First-principles data

- Tl₃AgO₂F₄ (Pmc2₁, No. 26): DFT (r2SCAN) volume 15.8 Å³/atom